Simulation summary

compound; theory; remark; calculated E_g (without band tails) [eV]
a-Ge13As24S63; r2SCAN+D3; a learned potential made the glass; 2.35
amorphous Ge18Ga11S71; r2SCAN+D3; a learned potential made the glass; 2.02
amorphous As40Ge20Se40; r2SCAN+D3; a learned potential made the glass; 1.51
a-Ge16Te40.3Se43.7; HSE06; a learned potential made the glass; 1.69
a-Ge26S74; HSE06; a learned potential made the glass; 3.15
a-Ga11Ge18As27Te36.1Se7.9; HSE06; a learned potential made the glass; 1.48
a-Ga15Te85; HSE06; a learned potential made the glass; 1.15
a-Ge11.5As24Te25.8S38.7; HSE06; a learned potential made the glass; 1.98
amorphous Ge22Sb19S59; HSE06; a learned potential made the glass; 2.51
a-As60S40; HSE06; a learned potential made the glass; 2.21
a-Ge7Si20S73; r2SCAN+D3; a learned potential made the glass; 2.86
amorphous As40Ga10Se45Te5; HSE06; a learned potential made the glass; 1.93